First-principles data

Formula; Symmetry; System; Method; Remark; Calculated Eg [eV]; lab value
tetragonal ZnAg; I41/amd, tetragonal; -; WC; -; 0.00; ZnAg (phase not stated): band gap 0 eV (metallic, no gap)
hexagonal LaInO3; P63/mmc, hexagonal; uniaxial [11-20] strain of -1%; DD-PBE0; -; 4.26; -
orthorhombic PbBeSnTe3; Imm2, orthorhombic; -; r2SCAN meta-GGA; doubtful: it relaxed to a cell whose proportions differ from the given one's by over 8%; 0.00; -
rhombohedral W2Co3Cu; R-3m, rhombohedral; -; HSE06 hybrid DFT; -; 0.00; -
orthorhombic Zr2CdN; Cmcm, orthorhombic; -; DFT (PBEsol); -; 0.00; -
monoclinic AgInSTe; Cc, monoclinic; -; sX-LDA; -; 1.00; -
tetragonal Ga3BP4; P-4m2, tetragonal; -; r2SCAN meta-GGA; -; 0.89; -
tetragonal AlBAs2; P-4m2, tetragonal; +0.5% (001) biaxial strain; r2SCAN meta-GGA; -; 0.96; -